The (11-20) facet of rhombohedral V2CGe (R3m) (8.8 Å slab) was studied in HSE06 (remark: doubtful: it includes the strain energy of another functional's geometry), where its surface energy per unit area equals 2.56 J m-2.

Within r²SCAN+rVV10, the (100) surface of AuAsTe (C2/m) (11.8 Å film) (remark: doubtful: it includes the strain energy of another functional's geometry) is found to have a surface energy per unit area of 0.43 J m-2.

The (110) facet of monoclinic Sn2Au2PdSb2 (C2/m) (11.9 Å slab) was studied in r2SCAN, where its surface energy per unit area equals 0.64 J m-2.

The (111) surface of Hf6Al2N (Fm-3m) (10.0 Å film) was studied in r²SCAN+SOC (remark: doubtful: it includes the strain energy of another functional's geometry), where its surface energy per unit area equals 2.00 J m-2.

The (100) facet of tetragonal Bi2CuY (P4/nmm) (9.0 Å slab) was studied in PBEsol, where its surface energy per unit area equals 0.80 J m-2.

Within r2SCAN, the (110) surface of wolframite-type MgMoO4 (P2/c) (3.6 Å film) is found to have a surface energy per unit area of 0.65 J m-2.

Within PBEsol+D3(BJ), the (010) facet of monoclinic LaSbP2 (Cm) (15.9 Å slab) (remark: doubtful: it includes the strain energy of another functional's geometry) is found to have a surface energy per unit area of 1.31 J m-2.

Within HSE06, the (101) facet of tetragonal MnK2Cl4Br2 (I4/mmm) (5.7 Å slab) is found to have a surface energy per unit area of 0.06 J m-2.

The (0001) surface of VMo6 (R-3m) (6.3 Å film) was studied in SCAN+rVV10 (remark: doubtful: it includes the strain energy of another functional's geometry), where its surface energy per unit area equals 3.55 J m-2.

The (100) surface of Pt5Al (C2/m) (22.9 Å film) was studied in PET-OMAD-S (machine-learned potential), where its surface energy per unit area equals 1.73 J m-2.

The (100) facet of orthorhombic AuSrP (Cmc21) (12.0 Å slab) was studied in PBEsol, where its surface energy per unit area equals 0.47 J m-2.

Within HSE06, the (100) surface of SrMgZnGe2 (I-4m2) (10.9 Å film) (remark: doubtful: it includes the strain energy of another functional's geometry) is found to have a surface energy per unit area of 0.90 J m-2.

The (11-20) facet of rhombohedral ordered Ga0.2Al0.8P0.4As0.6 (R3m) (4.0 Å slab) was studied in PBEsol, where its surface energy per unit area equals 0.69 J m-2.

Within r2SCAN, the (010) surface of Sr2ZrSnO6 (P21/c) (8.7 Å film) is found to have a surface energy per unit area of 1.40 J m-2.

Within HSE12s, the (100) facet of tetragonal Al4CuNiRu2 (I4mm) (8.0 Å slab) (remark: doubtful: it includes the strain energy of another functional's geometry) is found to have a surface energy per unit area of 2.15 J m-2.

The (10-10) facet of hexagonal InNi2Y (P63/mmc) (3.8 Å slab) was studied in HSE12s (remark: doubtful: it includes the strain energy of another functional's geometry), where its surface energy per unit area equals 1.62 J m-2.